DFT results

We ran DFT-HSE06 on LiScTe2 [R-3m, no. 166] (remark: doubtful: it includes the strain energy of another functional's geometry) and found that its ΔEf is -1.39 eV/atom.
When MoRh [Cmmm, no. 65] is calculated with DFT-PBEsol (remark: doubtful: it relaxed to a cell whose proportions differ from the given one's by over 8%), the ΔEf is -0.20 eV/atom.